First-principles data

With DFT-r2SCAN, we obtain for KTlPtF6 (P-31c) a mean Bader basin volume (K) of 21.5 Å³, a mean Bader basin volume (Tl) of 32.4 Å³, a mean Bader basin volume (Pt) of 12.5 Å³ and a mean Bader basin volume (F) of 16.4 Å³.
With DFT-r2SCAN, we obtain for intermetallic Y4MnIn (C2/m, #12) a mean Bader basin volume (Y) of 22.4 Å³, a mean Bader basin volume (Mn) of 31.0 Å³ and a mean Bader basin volume (In) of 47.7 Å³.